With r2SCAN, we obtain for a neutral Ta-on-Co antisite in cubic TiTaFeCo (F-43m) (supercell size: 32 atoms) an electronic density of states near the Fermi level (within about 0.4 eV) of 0.627 states/eV per atom, a DOS spin polarization near EF of 49.75 % and a largest atomic spin magnetic moment of 1.491 Bohr magnetons.
With r2SCAN, we obtain for K incorporated on the Sr sublattice in monoclinic SrBiAs (C2/c) (site fraction 1/10) (remark: doubtful) an electronic density of states near the Fermi level (within about 0.4 eV) of 0.322 states/eV per atom.
Calculations on monoclinic BaIrRh2In4 (C2/m) with rev-vdW-DF2 yield an electronic density of states near the Fermi level (within about 0.4 eV) of 0.549 states/eV per atom.
With r2SCAN+rVV10, we obtain for hexagonal CoFe (P-6m2) an electronic density of states near the Fermi level (within about 0.4 eV) of 0.977 states/eV per atom, a DOS spin polarization near EF of -73.08 % and a largest atomic spin magnetic moment of 2.769 Bohr magnetons. When CoFe (Pm-3m) is measured, the ordered moment is 2.8 μB (for Fe, ordered alloy, approximate, neutron diffraction and magnetization).
Calculations on HfZrNb2N4 (C2/m) with PBEsol yield an electronic density of states near the Fermi level (within about 0.4 eV) of 0.293 states/eV per atom, a G_Hill of 166.2 GPa, an E_VRH of 419.9 GPa and an isotropic Poisson ratio (VRH) of 0.263.
With PBEsol, we obtain for Mg substituting for Zr in AlB2-type ZrB2 (P6/mmm) (1 in 8) an electronic density of states near the Fermi level (within about 0.4 eV) of 0.139 states/eV per atom.
With r2SCAN+SOC, we obtain for rhombohedral Pd18TlIn26 (R3m) an electronic density of states near the Fermi level (within about 0.4 eV) of 0.258 states/eV per atom.
With PBEsol, we obtain for hexagonal CaPt3PdB (P6/mmm) an electronic density of states near the Fermi level (within about 0.4 eV) of 0.441 states/eV per atom.
Calculations on monoclinic Nb8V2Mo (C2/m) with r2SCAN yield an electronic density of states near the Fermi level (within about 0.4 eV) of 1.248 states/eV per atom.
With PBEsol, we obtain for Al incorporated on the Ga sublattice in tetragonal Y2Ir3GaSi4 (P-4m2) (site fraction 1/4) an electronic density of states near the Fermi level (within about 0.4 eV) of 0.471 states/eV per atom.
Calculations on Ni incorporated on the Pt sublattice in cubic Pt3In8Ga (Pm-3m) (site fraction 1/6) with HSE06 yield an electronic density of states near the Fermi level (within about 0.4 eV) of 0.288 states/eV per atom.
Calculations on a neutral N interstitial in tetragonal CaPtN (P4_2/mmc) (supercell size: 24 atoms) with r2SCAN yield an electronic density of states near the Fermi level (within about 0.4 eV) of 0.314 states/eV per atom.